Crystal; Symmetry; Case; measured; Functional; Remark; Result
α-cristobalite silica(100) surface; No. 92; slab thickness = 7.4 Å; SiO2 (amorphous): electron affinity 0.9 eV (298 K); GGA-PBE; -; CBM depth below vacuum 2.49 eV
rock-salt InN; Fm-3m; -; -; r²SCAN; -; "shear modulus (VRH average) 108.1 GPa; VRH Young's modulus 271.9 GPa; single-crystal elastic constant C11 292.9 GPa; single-crystal elastic constant C12 133.5 GPa; single-crystal elastic constant C44 132.7 GPa; Poisson's ratio (Hill) 0.257"
tetragonal sodium copper oxide NaCuO; No. 139; neutral oxygen vacancy, 36-atom simulation cell, with respect to the elemental phases; -; GGA-PBE; -; energy of formation 3.93 eV
layered lithium niobite; -; -; -; GGA-PBE; -; calculated bandgap 1.68 eV
tetragonal PrSbTe; No. 129; -; -; GGA-PBEsol; -; magnetic moment 0.64 Bohr magnetons per atom
trigonal cadmium mercury zinc sulfide CdHgZn2S4(11-20) surface; No. 156; slab thickness = 7.9 Å; -; GGA-PBE; -; CBM depth below vacuum 4.13 eV
NbW2MoS8; Pmm2; neutral Nb-on-S antisite (next to 2 Mo and 1 W), 24-atom cell, from the pure elements; -; DFT-LDA; doubtful: it includes the strain energy of another functional's geometry; energy of formation 3.16 eV
ScInN2; I41/amd; (001) surface, 4.5 Å film; -; LAK; -; CBM depth below vacuum 3.48 eV
tetragonal Fe-Co-Al compound Fe2CoAl; No. 123; -; -; r²SCAN; -; "near-Fermi-level density of states (DOS, window half-width ≈ 0.4 eV) 0.598 states/eV per atom; spin polarization near the Fermi level -48.38 %; maximum site-projected spin moment 2.716 Bohr magnetons"
Hf3SSe2Te3; -; neutral tellurium vacancy (site 2 of 3) in a sheet, 27-atom simulation cell, with respect to the elemental phases; -; GGA-PBE; -; energy of formation 2.35 eV
SrLa; P-6m2; -; -; SevenNet-0 (machine-learned potential); -; lowest zone-centre optic mode frequency (negative when imaginary) 30.66 1/cm
orthorhombic titanium molybdenum nitride Ti3MoN2(010) surface; No. 44; slab thickness = 4.2 Å; -; GGA-PBEsol; -; surface energy γ 2.06 J/m^2